Calculated properties

r2SCAN predicts that a neutral indium vacancy (next to 4 P) in GaIn3P2Sb2 (R3m) (32-atom cell) has a mean outward shift of the defect site's first shell of neighbours of -0.107 Å and a largest shift of a host atom of 0.247 Å. r2SCAN predicts that a (010) film of TiCoAl4 (about 10 Å thick (on the ordered crystal's own axes), with Pt for the outermost Al) has a work function of 4.6 eV. r2SCAN+D3(BJ) predicts that Mo2Se3Te (C2/m) has an electron effective mass of 0.61 electron masses. PBEsol predicts that the (010) face of ZnAg2GeS4 (Pmn21) (13.9 Å film) has a surface energy of 0.2 J/m². Measurements on bulk LuPO4 (I41/amd) find a band gap of 8.27 eV (approximate value). HLE16 gives the (001) face of LuPO4 (I41/a) (5.5 Å film) a computed smallest direct gap of 6.063 eV. r2SCAN predicts that Co2LaSiN (Cmcm) has a density of states within about 0.4 eV of the Fermi level of 0.579 states/eV per atom, a spin polarisation near the Fermi level of -25.31 %, a shear modulus (Hill average) of 81.41 GPa, a Young's modulus (Hill average) of 207.7 GPa, a largest spin moment on one atom of 1.157 μB and a Poisson's ratio (Hill average) of 0.276. HSE06 gives the (001) face of PtPd3Ge2 (C2/c) (3.8 Å film) (remark: doubtful: it includes the strain energy of another functional's geometry) a surface energy of 1.2 J/m². evGW0@PBEsol gives neutral antisite magnesium on the cadmium sublattice in CdMg3CsAs3 (Pmm2) (32-atom cell) a computed widest gap near the Fermi level of 1.608 eV and a computed gap between filled and empty levels of 1.608 eV. LDA gives Sn3TeSeS2 (P-1) (remark: doubtful: it includes the strain energy of another functional's geometry) an energy of mixing from Sn3Te2S2 and Sn3Se2S2 in the C2/m structure of 7.387 meV/atom. r2SCAN predicts that the (100) surface of Ni8Cu3 (C2/m) (3.8 Å film) has a computed band gap of 0.0 eV. PBEsol+D3 predicts that a 2D sheet of rhombohedral As2Te3 (3 layers) has an electron effective mass of 0.05 electron masses. r2SCAN predicts that a neutral zirconium vacancy in Cu6ZrHf (Pmm2) (32-atom cell) has a density of states within about 0.4 eV of the Fermi level of 0.476 states/eV per atom. HSE06 predicts that the (110) face of PtNbSi (Pnma) (8.2 Å film) has a density of states within about 0.2 eV of the Fermi level of 0.483 states/eV per atom. rev-vdW-DF2 predicts that gold-site silver in NiAuSb (F-43m) (1 in 8) has a density of states within about 0.4 eV of the Fermi level of 0.561 states/eV per atom. PBEsol gives vanadium-site titanium in VMg2O4 (Fd-3m) (1 in 4) a lattice constant a of 8.340 Å, a mean distance from the doped site to its 4 nearest neighbours of 1.836 Å and a change in volume per atom of 0.466 %. TM gives NiCuZn4Se8 (F-43m) (remark: doubtful: it includes the strain energy of another functional's geometry) an energy of mixing from Zn5NiSe8 and Cu5NiSe8 in the F-43m structure of 19.22 meV/atom. r2SCAN gives the (100) surface of Na2CrO4 (I-42m) (5.5 Å film) an electron affinity of 3.3 eV. HSE06 gives the (11-20) surface of YZnAsO (R-3m) (7.8 Å film) an electron affinity of 2.6 eV. MACE-MPA-0 (machine-learned potential) predicts that nickel-site iron in NiMgSi3 (C2/m) (1 in 10) has a substitution energy of 0.4 eV. PBEsol predicts that calcium-site lanthanum (next to 3 Ba, 1 Ca and 4 Sr) in Ca3Sr2Ba2 (R-3m) (1 in 12) has a density of states within about 0.4 eV of the Fermi level of 1.438 states/eV per atom. PBEsol gives platinum-site silicon in MnPt (P4/mmm) (1 in 16) a net spin moment of the cell of 0.000 μB. PBE0 gives neutral antisite germanium on the tin sublattice (site 2 of 3) in SnGeSe2 (P3m1) (36-atom cell) a computed widest gap near the Fermi level of 1.142 eV and a computed gap between filled and empty levels of 1.142 eV. HSE06 predicts that silicon-site rhodium in Si2N2O (Cmc21) (1 in 12) has a computed widest gap near the Fermi level of 2.665 eV, a computed gap between filled and empty levels of 2.238 eV, a net spin moment of the cell of 1 μB and a largest spin moment on one atom of 0.575 μB. HSE06 gives the (10-10) surface of Y3Ir2NiAl3 (P-62m) (6.0 Å film) (remark: doubtful: it includes the strain energy of another functional's geometry) a surface energy of 1.6 J/m².